Co8Ni3Cu3 in P-6m2 was studied in r2SCAN, where its density equals 9.19 g/cm³, its energy above competing phases equals 33 meV/atom, its cohesive energy equals 4.52 eV/atom and its states at Fermi level equals 0.53 per eV per atom.

Within r2SCAN, RbYO2 in R-3m, No. 166 is found to have a density of 5.02 g/cm³, an energy above competing phases of -115 meV/atom and a cohesive energy of 5.59 eV/atom.

Within r²SCAN+rVV10, Bi4O4TeCl in Cmmm is found to have a density of 8.99 g/cm³, an energy above competing phases of 89 meV/atom, a cohesive energy of 3.64 eV/atom and a states at Fermi level of 0.22 per eV per atom.

Within r2SCAN, La2NiBi in Pnma, No. 62 is found to have a density of 7.73 g/cm³ and a cohesive energy of 4.49 eV/atom.

KGdF4 in P4/mmm was studied in r2SCAN, where its density equals 4.81 g/cm³, its energy above competing phases equals 26 meV/atom and its cohesive energy equals 5.35 eV/atom.

Within r2SCAN, Ti3B2 in P4/mbm, No. 127 is found to have a density of 4.64 g/cm³, an energy above competing phases of 77 meV/atom, a cohesive energy of 5.92 eV/atom and a states at Fermi level of 0.52 per eV per atom.

Experiment gives AgVO3 (orthorhombic) a density of 5200 kg/m³. Within PBE, silver vanadium trioxide in C2/m, No. 12 is found to have a density of 1.16 g/cm³, an energy above competing phases of 24 meV/atom and a cohesive energy of 5.13 eV/atom.

Within PBE, Cs2HfO3 in Cmcm is found to have a density of 6.13 g/cm³, an energy above competing phases of -67 meV/atom and a cohesive energy of 5.32 eV/atom.

Within r²SCAN+U, CeCoPa2O8 in I4/mmm, No. 139 is found to have a density of 8.69 g/cm³.

When VOBr (Pmmn) is measured, the density is 4.53 g/cm³ (X-ray density). Within PBE, vanadium(III) oxide bromide in R-3, No. 148 is found to have a density of 4.11 g/cm³, an energy above competing phases of 163 meV/atom and a cohesive energy of 4.80 eV/atom.

As measured, SiO2 (amorphous, fused quartz glass) has a density of 2.2 g/cm³ (293 K). As measured, SiO2 (cristobalite) has a cohesive energy of 1845 kJ/mol. Within PBE, silicon(IV) oxide in I222, No. 23 is found to have a density of 2.79 g/cm³, an energy above competing phases of 99 meV/atom and a cohesive energy of 6.29 eV/atom.

LaTaO3(TeO3) in Cmc21 (no spin) was studied in PBE, where its density equals 7.09 g/cm³ and its cohesive energy equals 6.20 eV/atom.

Within PBE, Li5AlGe2 in Pmmn is found to have a density of 2.55 g/cm³, a cohesive energy of 2.71 eV/atom and a states at Fermi level of 0.09 per eV per atom.

Experimentally, Mn2N (phase not stated) has a density of 6.572 g/cm³ (X-ray density). dimanganese nitride in P4/nmm, No. 129 was studied in r2SCAN, where its density equals 6.11 g/cm³, its cohesive energy equals 4.24 eV/atom and its states at Fermi level equals 0.304 per eV per atom.

NiHf2N2 in I4/mmm, No. 139 was studied in PBE, where its density equals 12.39 g/cm³, its energy above competing phases equals -46 meV/atom, its cohesive energy equals 7.00 eV/atom and its states at Fermi level equals 0.35 per eV per atom.

LiNi2P2 in I4/mmm was studied in PBE, where its density equals 4.72 g/cm³, its energy above competing phases equals -12 meV/atom, its cohesive energy equals 4.24 eV/atom and its states at Fermi level equals 0.51 per eV per atom.

Within r2SCAN, LiGaH4 in Cc (no spin) is found to have a density of 1.56 g/cm³ and a cohesive energy of 2.43 eV/atom.

CeTa2B6 in Immm was studied in PBE, where its density equals 9.41 g/cm³, its cohesive energy equals 7.05 eV/atom and its states at Fermi level equals 0.64 per eV per atom.

LaNi3 in R-3m was studied in PBEsol, where its density equals 8.94 g/cm³ and its states at Fermi level equals 0.95 per eV per atom.

In the lab, FeCl2 (CdCl2 type, R-3m) shows a density of 3.16 g/cm³ (artificial material). Within r²SCAN+U, iron dichloride in Pnnm, No. 58 is found to have a density of 3.31 g/cm³ and an energy above competing phases of 21 meV/atom.

La2GaI2 in P-3m1, No. 164 was studied in vdW-DF-cx, where its density equals 5.57 g/cm³, its energy above competing phases equals 112 meV/atom and its states at Fermi level equals 0.46 per eV per atom.

Experimentally, Pb5S2I6 (C2/m) has a density of 6.743 g/cm³ (monoclinic, calculated from measured lattice parameters, X-ray diffraction). Pb5S2I6 in C2/m was studied in r²SCAN+rVV10, where its density equals 6.65 g/cm³, its energy above competing phases equals -2 meV/atom and its cohesive energy equals 3.06 eV/atom.

RbMnFeS3 in C2/m, No. 12 was studied in r2SCAN, where its density equals 3.23 g/cm³, its energy above competing phases equals 38 meV/atom and its cohesive energy equals 3.96 eV/atom.

Within r2SCAN, CaNi2Zn3 in P6/mmm, No. 191 (spin-unpolarized) is found to have a density of 6.36 g/cm³, a cohesive energy of 2.94 eV/atom and a states at Fermi level of 0.50 per eV per atom.